Computed values

beta-gallium sesquioxide (C2/m, No. 12), Si substituting for Ga adjacent to Be substituting for Ga, charge +1, spin 1/2, on the Ga site with 4 O at a mean 1.84 Å and the Ga site with 4 O at a mean 1.84 Å, about Cs symmetry, nucleus: O with 1 Be at 1.60 Å and 2 Ga at 1.83 to 1.93 Å, 2.7 Å from the atom with the most spin, mean of 2 alike / DD-PBE0 on HSE06 geometries / a_iso(¹⁷O): -3.21 MHz / anisotropic part b of the ¹⁷O hyperfine interaction (A∥ = a_iso + 2b): -3.81 MHz / ¹⁷O quadrupole coupling constant: 5.57 MHz / spin-up minus spin-down electron count in the atom's Voronoi cell: 0.019 electrons
monoclinic hafnium(IV) oxide, Mg substituting for Hf adjacent to F substituting for O, charge 0, spin 1/2, on the O site with 3 Hf at a mean 2.08 Å, about C1 symmetry, nucleus: O with 2 Hf at 2.00 to 2.01 Å and 1 Mg at 2.13 Å, 2.72 Å from the atom with the most spin / HSE06 (remark: this charge is never the stable one) / a_iso(¹⁷O): -5.99 MHz / anisotropic part b of the ¹⁷O hyperfine interaction (A∥ = a_iso + 2b): -6.30 MHz / ¹⁷O quadrupole coupling constant: 1.10 MHz / asymmetry of the EFG tensor: 0.41 / spin-up minus spin-down electron count in the atom's Voronoi cell: 0.035 electrons / s-orbital spin population in the atom's PAW sphere: 0.001 electrons
corundum (aluminum(III) oxide), Ga substituting for Al adjacent to Ga substituting for Al, charge -1, spin 1/2, about C1 symmetry, nucleus: O with 3 Al at 1.81 to 1.93 Å, 2.27 Å from the atom with the most spin / DD-PBE0 on HSE06 geometries (remark: this charge is never the stable one) / a_iso(¹⁷O): -59.1 MHz / anisotropic part b of the ¹⁷O hyperfine interaction (A∥ = a_iso + 2b): -5.93 MHz / ¹⁷O quadrupole coupling constant: 2.42 MHz / spin-up minus spin-down electron count in the atom's Voronoi cell: 0.043 electrons
MgO (Fm-3m), Li on Mg's site next to a vacancy of O, charge 0, spin 1/2, about C4v symmetry, nucleus: O with 5 Mg at 2.06 to 2.10 Å and 1 Li at 2.15 Å, 4.78 Å from the atom with the most spin, mean of 4 alike / PBEsol on HSE06 geometries / a_iso(¹⁷O): -11.0 MHz / anisotropic part b of the ¹⁷O hyperfine interaction (A∥ = a_iso + 2b): -2.00 MHz / ¹⁷O quadrupole coupling constant: -0.50 MHz / spin-up minus spin-down electron count in the atom's Voronoi cell: 0.014 electrons
rutile SnO2 (P42/mnm), F on O's site next to N on O's site, charge +1, spin 1/2, about C2v symmetry, nucleus: O with 3 Sn at 2.05 to 2.07 Å, 3.43 Å from the atom with the most spin, mean of 2 alike / DD-PBE0 on HSE06 geometries / a_iso(¹⁷O): 0.13 MHz / anisotropic part b of the ¹⁷O hyperfine interaction (A∥ = a_iso + 2b): -0.80 MHz / ¹⁷O quadrupole coupling constant: 6.48 MHz / spin-up minus spin-down electron count in the atom's Voronoi cell: 0.003 electrons
tetragonal hafnium(IV) silicate (HfSiO4) (I4_1/amd, No. 141), La substituting for Hf, charge +1, spin 1, about C1 symmetry, nucleus: O with 1 Si at 1.65 Å and 1 Hf at 2.09 Å, with the most spin, mean of 2 alike / DD-PBE0 on HSE06 geometries (remark: the defect's images may have set the spin's place) / a_iso(¹⁷O): -28.8 MHz / anisotropic part b of the ¹⁷O hyperfine interaction (A∥ = a_iso + 2b): -46.8 MHz / ¹⁷O quadrupole coupling constant: -9.56 MHz / spin-up minus spin-down electron count in the atom's Voronoi cell: 0.572 electrons
monoclinic zirconium(IV) oxide, Mn substituting for Zr, charge +2, spin 1/2, about C1 symmetry, nucleus: O with 1 Mn at 2.00 Å and 2 Zr at 2.33 to 2.50 Å, 2.0 Å from the atom with the most spin / r2SCAN on HSE06 geometries (remark: the ground state is unsure; may be spin-contaminated; in a test radical the isotropic part was over 25% off the all-electron value) / a_iso(¹⁷O): 105 MHz / anisotropic part b of the ¹⁷O hyperfine interaction (A∥ = a_iso + 2b): 115 MHz
alpha-quartz silicon(IV) oxide (P3_221, No. 154), Na interstitial defect adjacent to Hf substituting for Si, charge 0, spin 1/2, about C1 symmetry, nucleus: O with 2 Si at 1.62 to 1.63 Å, 3.39 Å from the atom with the most spin / r2SCAN on HSE06 geometries (remark: this charge is never the stable one; in a test radical the isotropic part was over 25% off the all-electron value) / a_iso(¹⁷O): -19.8 MHz / anisotropic part b of the ¹⁷O hyperfine interaction (A∥ = a_iso + 2b): -1.85 MHz
rutile titanium(IV) oxide (P4_2/mnm, No. 136), Ru substituting for Ti, charge 0, spin 1, about D2h symmetry, nucleus: O with 3 Ti at 1.91 to 1.99 Å, 5.39 Å from the atom with the most spin, mean of 4 alike / r2SCAN on HSE06 geometries (remark: in a test radical the isotropic part was over 25% off the all-electron value) / a_iso(¹⁷O): -0.31 MHz / anisotropic part b of the ¹⁷O hyperfine interaction (A∥ = a_iso + 2b): -0.29 MHz
HfZrO4 (Pc), C on O's site next to Ta on Hf's site, polar orthorhombic phase, Hf and Zr in alternate (001) planes, charge 0, spin 1/2, on the O site with 2 Hf and 1 Zr at a mean 2.11 Å, about C1 symmetry, nucleus: O with 1 Hf at 2.13 Å, 2 Zr at 2.15 to 2.28 Å and 1 Ta at 2.21 Å, 2.73 Å from the atom with the most spin / PBEsol on HSE06 geometries (remark: this charge is never the stable one) / a_iso(¹⁷O): -18.5 MHz / anisotropic part b of the ¹⁷O hyperfine interaction (A∥ = a_iso + 2b): -6.52 MHz / ¹⁷O quadrupole coupling constant: -2.13 MHz / spin-up minus spin-down electron count in the atom's Voronoi cell: 0.047 electrons
cubic Y2O3 (Ia-3), Sn on Y's site, charge -2, spin 1/2, on the Y site with 6 O at a mean 2.28 Å, about C3 symmetry, nucleus: O with 4 Y at 2.25 to 2.29 Å, 3.83 Å from the atom with the most spin, mean of 3 alike / DD-PBE0 on HSE06 geometries (remark: this charge is never the stable one) / a_iso(¹⁷O): -11.2 MHz / anisotropic part b of the ¹⁷O hyperfine interaction (A∥ = a_iso + 2b): -2.68 MHz / ¹⁷O quadrupole coupling constant: -0.81 MHz / spin-up minus spin-down electron count in the atom's Voronoi cell: 0.045 electrons
bixbyite diindium trioxide, Zn substituting for In adjacent to Ga substituting for In, charge 0, spin 1/2, on the In site with 6 O at a mean 2.18 Å and the In site with 6 O at a mean 2.19 Å, about C1 symmetry, nucleus: O with 4 In at 2.13 to 2.27 Å, 2.71 Å from the atom with the most spin / HSE06 (remark: a lower, rearranged state exists) / a_iso(¹⁷O): -8.37 MHz / anisotropic part b of the ¹⁷O hyperfine interaction (A∥ = a_iso + 2b): -10.5 MHz / ¹⁷O quadrupole coupling constant: -1.28 MHz / asymmetry of the EFG tensor: 0.70 / spin-up minus spin-down electron count in the atom's Voronoi cell: 0.057 electrons / s-orbital spin population in the atom's PAW sphere: 0.002 electrons
rutile GeO2 (P42/mnm), Rh on Ge's site, charge +1, spin 1, about D2h symmetry, nucleus: O with 3 Ge at 1.88 to 1.90 Å, 3.92 Å from the atom with the most spin, mean of 8 alike / PBEsol on HSE06 geometries / a_iso(¹⁷O): -0.53 MHz / anisotropic part b of the ¹⁷O hyperfine interaction (A∥ = a_iso + 2b): -0.85 MHz / ¹⁷O quadrupole coupling constant: 7.71 MHz / spin-up minus spin-down electron count in the atom's Voronoi cell: 0.009 electrons
A-lanthanum sesquioxide, Ge substituting for La adjacent to Ge substituting for La, charge -1, spin 1/2, about C1 symmetry, nucleus: O with 1 Ge at 1.82 Å and 3 La at 2.51 to 2.74 Å, 1.82 Å from the atom with the most spin / HSE06 (remark: this charge is never the stable one) / a_iso(¹⁷O): -51.5 MHz / anisotropic part b of the ¹⁷O hyperfine interaction (A∥ = a_iso + 2b): -18.0 MHz / ¹⁷O quadrupole coupling constant: -5.36 MHz / asymmetry of the EFG tensor: 0.12 / spin-up minus spin-down electron count in the atom's Voronoi cell: 0.107 electrons / s-orbital spin population in the atom's PAW sphere: 0.006 electrons